Calculated properties

compound  space group  case  method  largest persistent d-electron local moment in the paramagnet [μ_B]  largest instantaneous d-shell magnetic moment [μ_B]
Mg2Y3CrS8  R-3m  H(i)⁰ center, 28-atom simulation cell  PBEsol+DMFT  3.910  4.022